Calculated properties

gaseous SiMe2I2, name: diiododimethylsilane
functional: binary-encounter-Bethe (BEB) theory on G0W0 levels//ωB97X-D3(BJ)
remark: not checked against measurements
electron-impact ionization rate constant (Maxwellian EEDF, T_e = 2 eV): 9.3e-16 m³/s
electron-impact ionization rate constant (Maxwellian EEDF, T_e = 3 eV): 6.8e-15 m³/s
electron-impact ionization rate constant (Maxwellian EEDF, T_e = 5 eV): 3.9e-14 m³/s
electron-impact ionization rate constant (Maxwellian EEDF, T_e = 10 eV): 1.7e-13 m³/s

cubic AlNi (Pm-3m), Si–O complex, with Si substituting for Al and O sitting off-center in the Ni vacancy,, CsCl-type, supercell with 108 lattice sites, 4.56 Å apart after relaxation, sites 4.75 Å apart in the perfect lattice, no host neighbours in common, O next to 4 Al and 1 Ni atoms
functional: RPBE on rescaled r2SCAN geometries
remark: not checked against measurements; may include binding to the vacancy beside O
E_b (positive if bound): 0.029 eV

baddeleyite-type HfO2, complex formed by carbon substituting for oxygen and yttrium substituting for hafnium (C(O)–Y(Hf)), charge 0, spin 1/2, on the O site with 3 Hf at a mean 2.08 Å, about C1 symmetry, nucleus: O with 1 C at 1.47 Å and 3 Hf at 2.22 Å, 1.47 Å from the atom with the most spin
functional: PBEsol on HSE06 geometries
isotropic ¹⁷O hyperfine constant A_iso: -4.38 MHz
¹⁷O dipolar hyperfine coupling T (A∥ = a_iso + 2T): -11.5 MHz
eQV_zz/h at the ¹⁷O nucleus: -6.99 MHz
atomic spin population (Voronoi partitioning): 0.072 electrons

Zn_2 cluster on the clean MgO(100) surface, most stable cluster geometry obtained, surface reaction not included
functional: HSE06+D3(BJ)//r2SCAN+rVV10
remark: the same calculation in r2SCAN+rVV10 missed its lab check
energy gain per atom on clustering of isolated adatoms (positive if clustering is favorable): 0.04 eV
E_detach (one atom to an isolated adatom): 0.07 eV
mean adsorption energy per atom relative to free atoms (positive = exothermic): 0.35 eV

In-site-doped In2O3 (Ia-3) with [Ti]/([Ti] + [In]) = 1.56% (4.8×10²⁰ cm⁻³), ordered neutral dopants, site CN = 6 (O neighbors), undoped-host lattice (r2SCAN), site sym. 2, w/o SOC
functional: TASK on r2SCAN geometries
remark: not checked against measurements; another form is close in energy, and other methods may prefer it
change in energy with doping of the lowest level arising from valence band edge splitting: -0.172 eV
share of the valence-band-edge spectral weight in the lowest split level: 9 %
shift caused by doping in the second lowest of the levels split from the top of the valence band: -0.006 eV
VBM spectral weight (second split component from the bottom): 87 %

interstitial O near the interface of amorphous SiO2 on amorphous InGaZnO4 (model 2), 0.4 Å into the amorphous SiO2 from interface 2, bonded to 2 O at charge +2, bonded to 1 Si + 2 Zn at charge -2
functional: HSE
remark: one site in one model; the defect moves or rebonds away from this site
net spin magnetic moment in charge state -2: 0.00 μB
distance from the O atom to its nearest bonded neighbor, Si, in the -2 charge state: 1.816 Å
IAO-based partial atomic charge on O at total charge -2: -1.19 e

the reaction RhCl(CO)2* → RhCl(CO)* + CO* on Al/Rh-terminated RhAl(110) precovered with 15.8 Al per nm², 1.01 nm² cell
functional: RPBE//rev-vdW-DF2
remark: the barrier may be far too high, as the path may not begin at the reactant's lowest pose; the saddle has no imaginary mode on a rigid slab; the surface itself rearranges
apparent activation energy relative to the gas-phase reactant: -2.38 eV

cubic Y2O3 (Ia-3), zinc substituting for yttrium (Zn(Y)), Y site surrounded by 6 O atoms averaging 2.28 Å away, m_tot(q = +2) = 3 μB, m_tot(q = +1) = 2 μB, q = +1 not in its ground-state configuration
functional: DD-r2SCAN
remark: the same atoms are lower as another defect; the spin is unsure; the carrier changes its orbital on the way; the host also self-traps holes; such barriers missed their lab check, and real ones can be far lower
hole capture barrier from Marcus theory (initial charge state +1): 0.00 eV

hydroxylated α-Al2O3(0001), with 15.3 bridging OH per nm², Cl atom (bonded to 2 Al; accepting an H bond from O) of intact adsorbed Al2Cl6, coverage 0.73 per nm²
functional: HSE06 ΔSCF on r2SCAN+rVV10 geometries
remark: its lab check passed, but had no case like this; partly dissociated, with a bond stretched by over 18%
binding energy E_b of the chlorine 2p3/2 level with respect to the vacuum level of the surface without adsorbates (calibrated to one measured line): 203.12 eV

w-AlN, complex formed by gallium substituting for aluminum and the nitrogen self-interstitial (Ga(Al)–N(i)), charge -3, atom: Ga with 4 N at 1.93 to 1.97 Å, part of the defect
functional: PBEsol ΔSCF on r2SCAN geometries
remark: such values missed their lab check, which had only other elements
ΔE_B(Ga 2p) relative to Ga_Al (q = 0): -1.45 eV

perovskite-type KNbO3, orthorhombic Amm2 film, (110) epitaxy, isotropic in-plane strain -2%, pseudocubic b ≥ a
functional: r2SCAN+rVV10
remark: not checked against measurements
length of lattice vector a: 4.003 Å
cell parameter along the b axis: 4.003 Å
cell length c: 3.927 Å
V_cell/Z: 62.89 Å³
mean interoctahedral B–X–B bond angle: 171.7 deg
largest departure of a unit-cell angle from 90°: 2.2 deg

amorphous indium gallium zinc oxide with an atomic ratio of In:Ga:Zn = 2:1:3, Zn atom (bonded to 4 O at 1.91 to 2.16 Å), quenched, defect-free, sample ID 5
functional: r²SCAN
remark: such values missed their lab check; a learned potential made the glass
⁶⁷Zn NQCC (C_Q): 33.2 MHz
quadrupole asymmetry parameter η: 0.70

SiMe3(NMe2) adsorbed on Si(100)-(2×1), with one Br on each dimer atom, molecularly adsorbed at 0.85 per nm²
functional: HSE06-D3//r2SCAN+rVV10
remark: not checked against measurements
adsorption energy (negative if bound): -0.59 eV

alpha-PbO2-type polymorph of TiO2 with 3 tantalum and 1 lithium co-substituted for titanium in every 16 formula units, most stable of the configurations tested, unstressed, C2 space group
functional: r2SCAN+rVV10
remark: not checked against measurements; the α-PbO2-type cell's phonons weren't tested
smallest lattice constant: 4.571 Å
middle value of the three lattice constants: 4.930 Å
longest cell parameter: 5.541 Å
V_cell/Z: 31.22 Å³
largest atomic shift from an ideal position: 0.12 Å

C (Fd-3m), B on C's site next to interstitial C, charge 0, spin 1/2, about Cs symmetry, nucleus: C with 2 C at 1.25 to 1.35 Å and 1 B at 1.54 Å, part of the defect and with the most spin
functional: PBEsol on HSE06 geometries
isotropic ¹³C hyperfine coupling constant: 56.6 MHz
axial component b of the carbon-13 hyperfine tensor (A∥ = a + 2b): 71.6 MHz
atomic spin population (Voronoi partitioning): 0.592 electrons

clean Mo(110), O atom (bonded to C and Hf, and to Mo of the surface) of intact adsorbed Hf(MeCp)2Me(OMe), at a coverage of 0.65/nm²
functional: r2SCAN ΔSCF on r2SCAN+rVV10 geometries
remark: not checked against measurements; partly dissociated, with a bond stretched by over 18%; at best metastable, as a reacted form is lower
core-level O 1s binding-energy shift (relative to O bonded to C and Hf in gaseous Hf(MeCp)2Me(OMe), after adding the adsorbate-free surface's work function): 0.33 eV
initial-state part of the O 1s shift (relative to O bonded to C and Hf in gaseous Hf(MeCp)2Me(OMe), after adding the adsorbate-free surface's work function): 2.57 eV
final-state (screening) part of the O 1s shift (relative to O bonded to C and Hf in gaseous Hf(MeCp)2Me(OMe), after adding the adsorbate-free surface's work function): -2.24 eV